Calculated properties

We ran r2SCAN meta-GGA on Au3Ag5S4 (P1, triclinic) and found that its formation energy from the elements is -0.11 eV atom⁻¹.
When BaSr2IrO5 (Immm) is calculated with r2SCAN meta-GGA (remark: the magnetic order is undecided), the magnetization M is 0.00 μB/atom.
We ran r2SCAN+rVV10 on InGe2Sb (I-42d, tetragonal) (remark: without scattering by electrons; metallic, and in good metals electrons carry most of the heat; the lattice part leaves out scattering by electrons, so may be too high) and found that its lattice thermal conductivity along the a axis at room temperature from the Boltzmann transport equation with r2SCAN is 17.44 W/(m·K), its phonon thermal conductivity along b at room temperature from r²SCAN Boltzmann transport calculations is 17.44 W/(m·K), its phonon thermal conductivity along the c axis at room temperature from r2SCAN Boltzmann transport calculations is 16.20 W/(m·K), its mean κ_lat at room temperature with no phonon–isotope scattering (r2SCAN phonon BTE) is 17.44 W/(m·K) and its max. principal κ_L (300 K, BTE, r2SCAN) is 17.44 W/(m·K).
We ran r2SCAN meta-GGA on Rb2NaMnF6 (I4/mmm) and found that its formation energy from the elements is -3.04 eV atom⁻¹.